1. amorphous phase of In-Ga-Zn-O with 2:3:1 cation stoichiometry, Ga atom (bonded to 5 O at 1.85 to 2.15 Å), melt-quench model no. 2, without defects: r2SCAN with semicore states (remark: such values missed their lab check; a learned potential made the glass) ⁷¹Ga quadrupole coupling C_Q (eQV_zz/h) -21.2 MHz
2. diamond-cubic Ge (Fd-3m), Si_i: r2SCAN with HSE06 band edges (remark: an unsure finite-size correction; a charge may not be stable; a lower state may be missing; spin-orbit coupling matters here, and is left out; this method missed its lab check) charge-state transition level (2+/0) referenced to the VBM 0.25 eV, charge-state transition level (2+/0) under the CBM 0.51 eV
3. monoclinic InGaZnO4 (P2/m), Vac_In, Ga and Zn ordered in rows, charge -2, spin 1/2, on the In site with 6 O at a mean 2.19 Å, about Cs symmetry, nucleus: In with 6 O at 2.09 to 2.26 Å, 2.23 Å from the atom with the most spin, mean of 2 alike: DD-PBE0 on HSE06 geometries (remark: the isotropic part lacks core polarization) isotropic part of the ¹¹⁵In hyperfine interaction -74.9 MHz, b(¹¹⁵In) (A∥ = a + 2b) -2.09 MHz
4. initially clean NiAl(110) after adsorption of 1.1 Br atoms per nm², reaction Br(g) → Br(surface), 0.92 nm² supercell: rev-vdW-DF2//r2SCAN+rVV10 (remark: r2SCAN+rVV10 missed its lab check) integral reaction energy at this coverage, averaged from zero coverage -2.92 eV
5. 10-cation-layer free-standing (110) slab of NaCl-type MgO (Fm-3m), (2×2) surface cell of 50 Å², 2 HCl adsorbed per side: LDA on r2SCAN+rVV10 geometries (remark: not checked against measurements; sensitive to the arrangement of H) absolute vacuum-level difference between the two surfaces 0.00 eV
6. oxygen vacancy in 2:1:1 amorphous In-Ga-Zn oxide (In:Ga:Zn cation ratio), number of atoms: 171, sample index: 7: DFT (r2SCAN) (remark: a learned potential made the glass; not checked against measurements) mean ΔE over all O sites (local relaxation only, reference: most stable form found), charge +2 1.68 eV, standard deviation of the energy among all O sites at charge state +2 after local relaxation only 0.68 eV
7. the gas-phase dissociation Zn(OH)(acac)⁺ → Zn(OH)⁺ + acac, acac: acetylacetonato: ωB97M-V//ωB97X-D3(BJ) (remark: not checked against measurements) 0 K dissociation energy 4.16 eV
8. tetragonal (P42/nmc) Hf0.5Zr0.5O2 with Gd on 6.25% of the cation sites and Ta on 6.25% of the cation sites, stress-free, one quasi-random Hf14Zr14Gd2Ta2O64 cell: DFT-LDA (remark: the same calculation in r2SCAN+rVV10 missed its lab check) ΔE vs. Pca2_1 22.1 meV per formula unit
9. amorphous Ga-Zn mixed oxide with a molar Ga-to-Zn ratio of 1:5, Zn atom (bonded to 4 O at 1.88 to 2.23 Å), melt-quench model no. 2, without defects: DFT (r2SCAN) (remark: such values missed their lab check; a learned potential made the glass) ⁶⁷Zn C_Q -30.4 MHz, quadrupolar asymmetry parameter η_Q 0.56
10. Mo ad-cluster of 4 atoms on Rh(111), lowest-energy 3D or upright configuration: DFT (PBEsol) shortest Mo-Mo bond length in the cluster 2.39 Å, nearest-neighbour distance to surface Rh 2.44 Å, Bader net charge on the supported cluster (positive = electron-deficient) 1.57 e, net spin magnetisation of the cluster by Hirshfeld partitioning 0.0 Bohr magnetons, adhesion energy of the cluster to the support, without cluster relaxation energy (positive = attractive) 13.02 eV
11. V_O defect in amorphous Ga-Zn oxide, Ga/Zn = 1/1, mean across sites, E_F at CBM, reservoir ½O2: HISS (remark: a learned potential made the glass; not checked against measurements) E^f (q = +2) 5.66 eV, E^f (q = 0) 4.20 eV
12. wet-etch step in which aqueous NH3 breaks the Si-H bond of Si(OSiH3)3-H (cluster model for native oxide on silicon), associative pathway, 3 additional explicit waters, etchant concentration 1 mol/L: PBE0-D3(BJ)/SMD//B3LYP-D4 (remark: this method missed its lab check) relative Gibbs energy of the pre-reactive complex (25 °C, separated reactants as zero) 37.6 kJ mol⁻¹, Gibbs energy of the first transition state relative to the separated reactants (Si-N forms and Si-O forms, 25 °C) 95.1 kJ/mol, free energy ΔG of the reaction intermediate referenced to infinitely separated reactants (adduct, 25 °C) 75.3 kJ mol⁻¹, free energy of the second transition state (Si–H bond breaking with 3 hydrogen transfers) with respect to the isolated reactants at 25 °C 127.8 kJ mol⁻¹, ΔG(separated reactants → product complex) at 25 °C -27.3 kJ mol⁻¹
13. aqueous equilibrium [WO3(OH)]⁻ + C2H4O2 + H2O ⇌ [WO2(C2H3O2)(OH)2(H2O)]⁻, ligand, in any protonation state: acetate: PBE0-D3(BJ)/SMD//B3LYP-D4 with no outer waters (remark: not checked against measurements, and ωB97M-V/SMD's mean absolute error on binding constants is 8.1 log units) log10 equilibrium constant (25 °C) -1.8
14. overall reaction MoCl4(g) + (2/3) (CH3)2NNH2(g) = Mo(s) + (4/3) HCN(g) + 4 HCl(g): rev-vdW-DF2 (remark: this method missed its lab check, putting depositions too far uphill) electronic energy of reaction 2.49 eV, reaction free energy at 200 °C with each gas at 1 bar -0.35 eV, reaction free energy at 300 °C with each gas at 1 bar -0.84 eV, reaction free energy at 400 °C with each gas at 1 bar -1.33 eV
15. amorphous In-Ga-Zn oxide (In:Ga:Zn = 1:1:2), O atom (bonded to 1 Ga and 2 Zn; 3.70 Å from the defect) at an O vacancy (charge +2; the missing O was bonded to 1 In, 1 Ga and 2 Zn; nearest metals Zn at 2.4 Å, Zn at 2.4 Å, Ga at 2.6 Å, Zn at 3.3 Å and Ga at 3.4 Å): DFT (r2SCAN) (remark: not checked against measurements; a learned potential made the glass; includes a lasting rearrangement of the glass; without the cell's charged background, about 0.2 eV higher per unit of positive charge; with the core hole its sign may differ) initial-state O 1s core-level shift (CLS) from the mean O binding energy in the defect-free film 0.04 eV, O 1s binding energy shift in the initial-state approximation, relative to the same atom without the defect 0.12 eV
16. amorphous Si40C44H60 (SiC:H, [H] = 42 at.%), one NH3 molecule, saddle point at one cell's diffusion bottleneck, centred 1.63 Å from the closest atom of the pristine glass, with a shortest contact of 1.65 Å (H–H): r2SCAN+rVV10 (remark: the glass is a bond-switching model; a lower path may be missing) harmonic vibrational frequency of the guest's highest mode with the glass atoms frozen 3620 cm⁻¹, guest harm. vib. freq. (2nd highest, glass fixed) 3570 cm⁻¹, harmonic vibrational frequency of the guest's 3rd highest mode with the glass atoms frozen 3450 cm⁻¹, 4th highest harmonic normal-mode frequency of the gas species with the glass network fixed 1630 cm⁻¹, 5th highest harmonic normal-mode frequency of the gas species with the glass network fixed 1610 cm⁻¹, 6th highest harmonic normal-mode frequency of the gas species with the glass network fixed 1020 cm⁻¹
17. gas-phase silyl group transfer between MoF5 and Si2H6 producing Mo(SiH3)F4 and SiH3F: r2SCAN-D4//ωB97X-D3(BJ) (remark: not checked against measurements) ΔH_rxn at 298 K -43.5 kJ mol⁻¹
18. amorphous indium gallium zinc oxide (In:Ga:Zn = 3:1:1 in atomic ratio) with interstitial hydrogen, number of atoms: 168, sample index: 4: DD-PBE0 (remark: a learned potential made the glass; not checked against measurements) (+1/-1) CTL below the CBM (minimum-energy site for each charge, hydridic H only at -1) -0.74 eV, (+1/-1) charge transition level below the conduction band minimum, between the most stable site of each charge state -0.49 eV
19. capture of a free electron by vapor-phase Rh(NH2)(OAc)2 with dissociation to Rh(OAc)2⁻ + NH2: PBE0-D3(BJ)//ωB97X-D3(BJ) (remark: not checked against measurements) reaction threshold energy from thermochemistry at 0 K 0.31 eV
20. Cu/InAs(110) (single adatom, bare surface): r2SCAN+rVV10 (remark: this method missed its lab check on barriers; the adatom is metastable, as it's lower once it enters or rearranges the surface; a lower route may have been missed) minimum activation energy for surface diffusion by hopping 0.354 eV
21. atomic Cl adsorbed on bare monoclinic HfO2(-111), coverage 0.76 per nm²: r2SCAN+rVV10 total Bader charge summed over the adsorbate atoms, net of nuclear charge -0.71 e, adsorption-induced vacuum level shift 0.27 eV, modulus of the adsorbate's Hirshfeld-projected spin magnetic moment 0.00 Bohr magnetons
22. α-quartz SiO2 (P3221), S_O–F_i, q = -1: DFT (r2SCAN) net atomic charge from Bader analysis for one Si atom 3.2 Å from the center of the defect 3.23 e, net atomic charge from Bader analysis for one Si atom 3.5 Å from the center of the defect 3.09 e, net atomic charge from Bader analysis for one O atom 3.5 Å from the center of the defect -1.61 e, net atomic charge from Bader analysis for one O atom 3.6 Å from the center of the defect -1.61 e, net atomic charge from Bader analysis for one O atom 4.1 Å from the center of the defect -1.61 e, net atomic charge from Bader analysis for one Si atom 4.2 Å from the center of the defect 3.23 e
23. polar o-HfO2 with 25% of the cations replaced by Zr, zero stress, one Hf24Zr8O64 SQS supercell, coherent switching path through the t-phase: HSE06 on r2SCAN+rVV10 geometries (remark: not checked against measurements) polarisation switching barrier 69.8 meV per formula unit
24. wurtzite-structure ZnO containing 8.33 at.% lithium and 8.33 at.% boron relative to total cations, stress-free, Zn40Li4B4O48 SQS supercell, one configuration, monodomain: hybrid DFT (HSE06) (remark: not checked against measurements) piezoelectric constant e33 1.24 C m⁻², piezoelectric constant e31 -0.30 C m⁻², piezoelectric constant e15 -0.35 C m⁻², clamped-film piezoelectric coefficient e31,f -0.82 C m⁻²
25. isolated Cl adatom on an unsupported MoSi2N4 monolayer: r2SCAN+rVV10 + SOC (remark: such values missed their lab check) charge-state transition level (1+/0) referenced to the VBM -0.20 eV, charge-state transition level (1+/0) under the CBM 2.11 eV, charge-state transition energy E(+1/0) on the absolute vacuum scale -5.68 eV, charge-state transition level (0/1-) referenced to the VBM 0.63 eV, charge-state transition level (0/1-) under the CBM 1.27 eV, charge-state transition energy E(0/-1) on the absolute vacuum scale -4.84 eV
26. fluorinated ZnO(10-10) in the wurtzite structure, 11.9×10¹⁴ F/cm², ligand transfer F* + HCOOH → HCOO* + HF, which hands HCOO to a top Zn atom (originally bonded to 4 F and 1 O), 1.34 nm² supercell: transition-state theory on HSE06-D3(BJ)//r2SCAN+rVV10 (remark: r2SCAN+rVV10 missed its lab check on barriers; a lower path may exist; the products lie above the transition state; the surface is metastable, as it has a lower form) log10 of the reaction rate per free site (s⁻¹) from the gas at 1 Torr and 250 °C 4.6, log10 of the reaction rate per free site (s⁻¹) from the gas at 1 Torr and 350 °C 3.9, log10 of the first-order rate constant in s⁻¹ for reaction of the adsorbed reactant at 150 °C 6.3, log10 of the first-order rate constant in s⁻¹ for reaction of the adsorbed reactant at 250 °C 7.4, log10 of the first-order rate constant in s⁻¹ for reaction of the adsorbed reactant at 350 °C 8.2
27. the reaction AlH* → Al* + H* on W(110): r2SCAN+rVV10//rev-vdW-DF2 (remark: the same calculation in rev-vdW-DF2 missed its lab check) forward activation barrier from the adsorbed reactant 0.02 eV
28. product complex for the gas-phase ligand-exchange reaction MoO2Br2 + Al(CH3)3 → MoO2(CH3)Br + Al(CH3)2Br, calculated as a singlet: ωB97X-D3(BJ) separation of the aluminum and bromine atoms between which the reaction forms a bond 2.43 Å, Mayer bond order of the Al–Br bond formed in the reaction 0.58
29. the reaction NH3* + I* → NH2* + HI* on Al/Rh-terminated RhAl(110): RPBE//rev-vdW-DF2 (remark: not checked against measurements) energy of reaction with all species adsorbed separately 1.79 eV
30. pair of neutral K and Nb atoms in vacuum, screened-to-unscreened ratio of the internuclear potential, for the lowest state found: scalar-relativistic r2SCAN (remark: not checked against measurements) interatomic screening function at 2 Å separation 0.000420, interatomic screening function at 2.2 Å separation 0.000149, interatomic screening function at 2.4 Å separation -3.92e-06, interatomic screening function at 2.6 Å separation -9.49e-05
31. gas-phase dissociative electron attachment e⁻ + NEtMe2 → (CH3)2NCHCH3⁻ + H, parent molecule: ethyldimethylamine: B2GP-PLYP-D3(BJ)//ωB97X-D3(BJ) (remark: not checked against measurements) reaction threshold energy from thermochemistry at 0 K 4.16 eV
32. zinc blende Al0.75Sc0.25N with Zn on 12.5% of the cation sites and compensating vacancies on 4.17% of the N sites, stress-free, one quasi-random Al30Sc12Zn6N46 cell: r2SCAN+rVV10 mean Bader charge on Al atoms 2.48 e, mean Bader charge on Sc atoms 1.86 e, mean Bader charge on Zn atoms 0.96 e, mean Bader charge on N atoms -2.23 e